Calculated properties

MgTa3N4 [P63/mmc] by DFT (r2SCAN) => elastic shear modulus 203 GPa, elastic modulus 496 GPa
Pd2S3 [Pmmn] by r2SCAN+rVV10 => theoretical density 4.84 g/cc, E_coh 3.93 eV/atom
CaC2 [Pa-3], temperature: 600, bands: hse06, doping: 21 by Boltzmann transport with scattering in proportion to the density of states (r2SCAN's bands fitted to HSE06's, with spin-orbit coupling) => S (n-type, 10²¹ cm⁻³, 600 K, 1/τ ∝ DOS) -51 μV/K, Seebeck coefficient at 600 K and a hole concentration of 10²¹ cm⁻³ with a scattering rate proportional to the density of states 225 μV/K
GeSbTe3 [R-3], temperature: 600, bands: hse06, carriers: holes, doping: 19 by AMSET without the carriers' screening of phonons (r2SCAN's bands fitted to HSE06's, with spin-orbit coupling) => hole mobility at 600 K (AMSET) 22 cm2/V·s, μh (AMSET, 600 K, second-best axis) 24 cm2/V·s, fraction of hole scattering due to polar phonons in the pure crystal at 600 K 85 %, 1/τ_POP (holes, pure crystal, 600 K) 109.3 per ps, μp from AMSET at 600 K and 10¹⁹ holes/cm³ 21 cm2/V·s, hole conductivity σp from AMSET (10¹⁹ holes/cm³, 600 K) 34 S/cm
Pb3SbF9 [P4/nmm] by r2SCAN+rVV10 => theoretical density 7.31 g/cc, decomposition energy ΔEd (compound minus competing phases) 25 meV atom⁻¹, E_coh 4.10 eV/atom
CsAgIn2Te4 [P3_121] by DFT (r2SCAN) => net magnetization 0.00 μB per atom
Cu2HgSiTe4 [I-4], temperature: 600, bands: hse06, carriers: electrons, doping: 19 by AMSET (r2SCAN's bands fitted to HSE06's, with spin-orbit coupling) => POP share of the total electron scattering rate at 600 K (pure crystal) 87 %, polar optical phonon scattering rate of electrons in the pure crystal at 600 K 44.1 per ps, AMSET-predicted Seebeck coefficient α at 600 K for 10¹⁹ cm⁻³ electron doping -265 μV/K
Na3SnCl7 [Cm] by DD-r2SCANH with spin-orbit coupling => smallest vertical gap relative to the band gap Eg, both from DD-r2SCANH 0.01 eV